First-principles data

ordered YSc0.5In0.5N2(100) surface (space group I4/mmm, #139), 7.2-Å-thick slab; LDA (remark: doubtful: it includes the strain energy of another functional's geometry); surface energy per unit area: 1.3 J m⁻²
HfN (space group P63/mmc), (10-10) surface, 10.8 Å film; PBE (remark: doubtful: it includes the strain energy of another functional's geometry); surface energy per unit area: 2.2 J m⁻²
MoC (space group F-43m), (110) surface, 9.9 Å film; PET-OMat-S (machine-learned potential); surface energy per unit area: 1.4 J m⁻²
NiAs-type CrSb(10-10) surface, 13.5-Å-thick slab; LDA; surface energy per unit area: 1.4 J m⁻²
pyrite-type NiS2(001) surface (space group Pa-3, #205), 8.3-Å-thick slab; LDA (remark: doubtful: it includes the strain energy of another functional's geometry); surface energy per unit area: 0.5 J m⁻²
Sc5AlN6(100) surface (space group C2/m, #12), 6.7-Å-thick slab; PBEsol (remark: doubtful: it includes the strain energy of another functional's geometry); surface energy per unit area: 1.3 J m⁻²
Na4H3F(110) surface (space group P4/mmm, #123), 9.5-Å-thick slab; PBEsol+D3(BJ) (remark: doubtful: it includes the strain energy of another functional's geometry); surface energy per unit area: 0.5 J m⁻²
Cu2O (space group Pn-3m), (111) surface, 4.9 Å film; PBEsol; surface energy per unit area: 0.9 J m⁻²
WTiO4(010) surface (space group Cmmm, #65), 13.9-Å-thick slab; PBE; surface energy per unit area: 0.7 J m⁻²
YScAlN3(11-20) surface (space group P3m1, #156), 9.5-Å-thick slab; PET-OMAD-S (machine-learned potential); surface energy per unit area: 2.1 J m⁻²
AlW2 (space group Fmmm), (001) surface, 13.1 Å film; PBE (remark: doubtful: it includes the strain energy of another functional's geometry); surface energy per unit area: 3.5 J m⁻²
NbSiC2(11-20) surface (space group P6_3mc, #186), 6.4-Å-thick slab; r2SCAN (remark: doubtful: it includes the strain energy of another functional's geometry); surface energy per unit area: 1.6 J m⁻²
WMoSi4 (space group Cmme), (110) surface, 7.8 Å film; PBEsol; surface energy per unit area: 2.8 J m⁻²
PdPtGeSi (space group Pmn21), (100) surface, 7.1 Å film; PBEsol; surface energy per unit area: 1.5 J m⁻²
TiNbN2 (space group I41/amd), (001) surface, 6.4 Å film; PET-OMat-S (machine-learned potential); surface energy per unit area: 0.9 J m⁻²
monoclinic ZrO2 (space group P21/c), (001) surface, 5.2 Å film; PET-OMAD-S (machine-learned potential); surface energy per unit area: 1.3 J m⁻²; vs expt.: ZrO2 (monoclinic, P21/c): mean surface energy 3.4 J/m² (surface enthalpy, anhydrous surface, averaged over facets, calorimetry on nanoparticles)
ordered AlP0.4As0.6(11-20) surface (space group R3m, #160), 8.0-Å-thick slab; rSCAN (remark: doubtful: it includes the strain energy of another functional's geometry); surface energy per unit area: 0.9 J m⁻²
beta-BaZn2As2 (space group I4/mmm), (101) surface, 11.7 Å film; PBE+D3(BJ) (remark: doubtful: it includes the strain energy of another functional's geometry); surface energy per unit area: 0.8 J m⁻²
GaAlNP(11-20) surface (space group P3m1, #156), 3.5-Å-thick slab; WC (remark: doubtful: it includes the strain energy of another functional's geometry); surface energy per unit area: 0.7 J m⁻²
FeTeS (space group Pmn21), (100) surface, 3.6 Å film; PET-OMat-S (machine-learned potential); surface energy per unit area: 0.6 J m⁻²
ordered NiGe0.5Si0.5(110) surface (space group Pmm2, #25), 9.1-Å-thick slab; RPBE (remark: doubtful: it includes the strain energy of another functional's geometry); surface energy per unit area: 0.6 J m⁻²
MoPb2(0001) surface (space group P6_222, #180), 7.6-Å-thick slab; r2SCAN; surface energy per unit area: 0.8 J m⁻²
ordered Zr0.5Ti0.5Si(100) surface (space group Pmn2_1, #31), 7.5-Å-thick slab; optB88-vdW (remark: doubtful: it includes the strain energy of another functional's geometry); surface energy per unit area: 1.9 J m⁻²
LaMnSi2(001) surface (space group Cmcm, #63), 8.0-Å-thick slab; PET-OMat-S (machine-learned potential); surface energy per unit area: 1.3 J m⁻²